Calculated properties

the elementary step SiH2OCH(CH2N(CH3)2)(CH3)* → SiHOCH(CH2N(CH3)2)(CH3)* + H* on the (111) surface of copper was studied in harmonic transition-state theory on rev-vdW-DF2 (remark: this method missed its lab check on barriers), where its log10 of the forward rate constant in s⁻¹ (200 °C) equals 11.9, its log10 of the forward rate constant in s⁻¹ (300 °C) equals 12.2, its log10 of the forward rate constant in s⁻¹ (400 °C) equals 12.3 and its log10 of the backward rate constant in s⁻¹ (300 °C, per site at unit coverages) equals 11.4.
Within harmonic transition-state theory on RPBE//rev-vdW-DF2, the reaction H2* + Cl* → HCl* + H* on Si-terminated C49-TiSi2(021) (axes a < c < b) is found to have a log10 of the forward rate constant in s⁻¹ (200 °C, per site at unit coverages) of -5.7, a log10 of the forward rate constant in s⁻¹ (300 °C, per site at unit coverages) of -3.0, a log10 of the forward rate constant in s⁻¹ (400 °C, per site at unit coverages) of -1.2 and a log10 of the backward rate constant in s⁻¹ (300 °C, per site at unit coverages) of 5.7.
the Langmuir–Hinshelwood step cyclo[CCCH2CH2CCHCH2CH](a) + O(a) → cyclo[CCCH2CH2CCCH2CH](a) + OH(a) over Ir(111) was studied in harmonic transition-state theory on r2SCAN+rVV10//rev-vdW-DF2 (remark: the same calculation in rev-vdW-DF2 missed its lab check on barriers), where its log10 of the forward rate constant in s⁻¹ (200 °C, per site at unit coverages) equals -1.4, its log10 of the forward rate constant in s⁻¹ (300 °C, per site at unit coverages) equals 1.3, its log10 of the forward rate constant in s⁻¹ (400 °C, per site at unit coverages) equals 3.1 and its log10 of the backward rate constant in s⁻¹ (300 °C, per site at unit coverages) equals 1.9.
Within harmonic transition-state theory on r2SCAN+rVV10//rev-vdW-DF2, the loss of one H atom from adsorbed BH2N(CH3)2 to the Mo(110) surface, leaving BHN(CH3)2* and H* (remark: the same calculation in rev-vdW-DF2 missed its lab check on barriers) is found to have a log10 of the forward rate constant in s⁻¹ (200 °C) of 9.4, a log10 of the forward rate constant in s⁻¹ (300 °C) of 10.2, a log10 of the forward rate constant in s⁻¹ (400 °C) of 10.8, a log10 of the backward rate constant in s⁻¹ (300 °C, per site at unit coverages) of 8.3 and a log10 of the reaction probability per collision from the gas (300 °C) of 0.0.